DFT results

AlB4N4P (R3m), +2.4% shear strain between [11-20] and [1-100]
functional: PBEsol
lowest optical phonon frequency at Γ (imaginary shown as negative): 155.8 1/cm

GaAuLaSr (F-43m, no. 216), lattice parameters set to CaLaAuGa values
functional: HSE06
D(E) averaged from about 0.2 eV below to about 0.2 eV above E_F: 0.639 states/eV per atom
mean magnitude of the group velocity on the Fermi surface: 5.078 10⁵ m/s

AgTa2Cl12 (P-1, no. 2)
functional: r2SCAN+D3(BJ)
remark: without LO-TO splitting
ω_max(Γ): 409 1/cm

ordered In0.75Al0.25P0.75As0.25 (R3m, no. 160), lattice parameters set to In3AlP3Sb values
functional: PBEsol
remark: doubtful
mean electronic dielectric constant ε_∞: 11.89
n_∞ (orientational average): 3.448

IrLaSiP (P4/nmm, no. 129)
functional: PBEsol
D(E) averaged from about 0.2 eV below to about 0.2 eV above E_F: 0.364 states/eV per atom
VRH shear modulus G: 66.51 GPa
E_Hill: 168.2 GPa
single-crystal elastic constant C11: 234.1 GPa
single-crystal elastic constant C12: 110.9 GPa
single-crystal elastic constant C13: 49.66 GPa

BiSb3Te4I4 (P3m1)
functional: rVV10
orientationally averaged effective hole mass (harmonic average): 0.534 m0
VRH shear modulus G: 13.20 GPa
E_Hill: 33.68 GPa
single-crystal elastic constant C11: 50.88 GPa
single-crystal elastic constant C12: 15.52 GPa
single-crystal elastic constant C13: 15.87 GPa

CoGe2 (Pnnm, no. 58), lattice parameters set to IrGe2 values
functional: GAM
D(E) averaged from about 0.2 eV below to about 0.2 eV above E_F: 0.472 states/eV per atom
maximum local spin moment: 0.909 μB

ordered Ti2Ta0.5Nb0.5Mo3 (Cm, no. 8)
functional: PBEsol
K_0: 203 GPa

ZnRh3Ag2 (P4/mmm, no. 123), lattice parameters set to Ag2Cu3Zn values
functional: LAK
net magnetic moment μ: 0.30 μB/atom

Al2AgLiS4 (I-4, no. 82)
functional: PBEsol
lowest optical phonon frequency at Γ (imaginary shown as negative): 64.91 1/cm
mean electronic dielectric constant ε_∞: 5.248
n_∞ (orientational average): 2.291
birefringence Δn (n_e − n_o): -0.028

PtTiO4 (I4_1md, no. 109)
functional: LDA
electron band mass: 0.93 m0

Al4Ru5IrMo2 (I4/mmm, no. 139)
functional: PET-OMAD-S (machine-learned potential)
isotropic aggregate V_S: 3.366 km s⁻¹
Debye temperature derived from elastic moduli: 468.7 K

Al2Zn3Y (P6/mmm, no. 191)
functional: HSE06
computed band gap: 0.00 eV

Ga2ScN3 (Imm2, no. 44)
functional: HSE06+BSE
refractive index at λ = 589 nm from the Bethe–Salpeter equation: 2.522

Rh3PtGa2 (P2/m)
functional: optB88-vdW
volume: 14.5 Å³ per atom

ordered Ga0.5Al1.5NSb (P3m1, no. 156)
functional: LDA
D(E) averaged from about 0.2 eV below to about 0.2 eV above E_F: 0.232 states/eV per atom